DFT results

SrCaMgP2 (space group Cmc21)
functional: GGA-PBEsol
electron band mass: 0.33 m_0

Ti4Ni3 (space group R-3), Hf substituting for Ti (site 1 of 3), 1 in 16
functional: GGA-PBEsol
substitutional energy: 0.62 eV

ScNa₂O₆I (space group #148), (112̄0) face, t_film = 8.2 Å
functional: r²SCAN
electron affinity (EA): 5.31 eV

CuGeO₃, Cr-for-Cu substitution in a sheet, 1 out of 6
functional: optPBE-vdW
remark: doubtful: it includes the strain energy of another functional's geometry
substitutional energy: -2.50 eV

Nb₂Zr₂C₃ (space group #166), (112̄0) face, t_film = 8.0 Å
functional: HSE
workfunction: 3.17 eV

Ti₂ScN₂ (space group #71), (010) face, t_film = 6.2 Å
functional: GGA-PBEsol
surface energy: 1.89 J/m^2

AlGa₂InP₄ (space group #82), neutral In antisite on the Ga site (site 1 of 2), 40-atom host supercell
functional: r²SCAN
mean outward relaxation of the nearest neighbours around the defect: 0.145 angstrom
largest displacement of a host atom: 0.146 angstrom

TiCoAl2 (space group R-3m), (11-20) surface, 5.5 Å film
functional: r²SCAN
workfunction: 3.86 eV

ZrNiBi (space group Cmcm), sheet, 1 layer
functional: r²SCAN+rVV10
workfunction: 4.25 eV

AgBa₂ (space group #62), (010) face, t_film = 4.8 Å
functional: r²SCAN
density of electronic states g(E) within roughly 0.2 eV on either side of the Fermi level: 0.884 states/eV per atom

Pt₅Co₄Fe (space group #47)
functional: EAM (force field)
compression modulus: 231 GPa

2H delafossite AlCuO₂
functional: PBE0-1/3
computed largest spacing between adjacent energy levels near the Fermi level: 5.206 eV
computed electronic gap between occupied and empty levels: 5.206 eV

Al₅As₂Sb₃ (space group #8), (010) face, t_film = 8.4 Å
functional: rev-vdW-DF2
electron affinity (EA): 4.28 eV

CoRh₂Ru (space group #123)
functional: r²SCAN
remark: doubtful
formation energy: 0.04 eV/atom

MoCs₂Cl₄I₂ (space group #139), neutral Cl-site vacancy, relative to the pure elements, supercell of 36 atoms
functional: r²SCAN+rVV10
remark: doubtful: it includes the strain energy of another functional's geometry
formation energy: 1.89 eV

Ta4AuSiC2 (space group P-6m2), (11-20) surface, 4.8 Å film
functional: HSE
workfunction: 4.12 eV

BiHfMg (space group #139), Zr-for-Hf substitution, 1 out of 10
functional: r²SCAN
substitutional energy: -0.38 eV

FeCo4 (space group I4/m), (110) surface, 13.2 Å film
functional: HSE
net magnetic moment μ: 2.22 μ_B/atom

MnRbO₄ (space group #62)
functional: GGA-PBEsol
formation energy: -1.58 eV/atom

α-WP₂, vanadium-for-W substitution, 1 out of 12
functional: HISS
density of electronic states g(E) within roughly 0.4 eV on either side of the Fermi level: 0.249 states/eV per atom

CaCs₂Se₂ (space group #15), P-for-Se substitution, 1 out of 12
functional: vdW-DF2
total spin moment m_s of the cell: 1.001 μ_B
largest local magnetic moment (spin contribution): 0.316 μ_B

SnGe₄C (space group #119), (100) face, 3.8 Å slab, dangling bonds saturated with H
functional: r²SCAN
electron affinity (EA): 3.90 eV

Sn₃TiS₇Te (space group #156), Se-for-S substitution (site 2 of 7), 1 out of 21
functional: DFT-LDA
density of electronic states g(E) within roughly 0.4 eV on either side of the Fermi level: 0.321 states/eV per atom

SnPt₄ (space group #15), neutral Sn-site vacancy, Pt-rich environment, 30 atoms per supercell
functional: DFT-LDA
remark: doubtful: it includes the strain energy of another functional's geometry
formation energy: 2.63 eV

Sn₂Mn (space group #140), Ru-for-Mn substitution, 25% Ru-doped
functional: GGA-PBEsol
lattice parameter a: 6.519 angstrom
lattice parameter c: 5.365 angstrom
average bond length at the dopant site (10 nearest neighbors): 2.778 angstrom
atomic volume change ΔΩ/Ω_0: 1.266 %

NbTaMgBa₃O₉ (space group #156), neutral Ba-site vacancy (site 3 of 3), 30-atom host supercell
functional: optPBE-vdW
remark: doubtful: the moment doesn't fit the electron count, so bands are partly filled on this k-mesh
computed largest spacing between adjacent energy levels near the Fermi level: 2.839 eV
computed electronic gap between occupied and empty levels: 0.000 eV

WSSe (space group Pnnm), sheet, 3 layers
functional: DFT-LDA
IP: 5.23 eV

CsAcS2 (space group R-3m), (11-20) surface, 6.6 Å film
functional: HSE
mean NN distance: 3.048 angstrom
slab thickness d between the centres of the outermost atoms: 4.821 angstrom
closest atom–atom distance: 2.831 angstrom

Cd₅S₃Se₂ (space group #8), Te-for-S substitution (site 1 of 2), 1 out of 9
functional: r²SCAN
lattice parameter a: 7.371 angstrom
b: 21.32 angstrom
lattice parameter c: 4.258 angstrom
average bond length at the dopant site (4 nearest neighbors): 2.791 angstrom
atomic volume change ΔΩ/Ω_0: 2.249 %

AuCu5Sn4Bi2 (space group P3m1), neutral Sn vacancy (site 3 of 4), 36-atom cell
functional: r²SCAN
mean outward relaxation of the nearest neighbours around the defect: 0.058 angstrom
largest displacement of a host atom: 0.091 angstrom

Al₇Cr (space group #225), neutral interstitial N, Al-rich environment, 32 atoms per supercell
functional: DFT-LDA
remark: doubtful: it includes the strain energy of another functional's geometry
formation energy: -1.85 eV

Ag₄Au₄Pd (space group #139), (110) face, t_film = 12.2 Å
functional: r²SCAN
mean NN distance: 2.848 angstrom
slab thickness d between the centres of the outermost atoms: 10.22 angstrom
closest atom–atom distance: 2.827 angstrom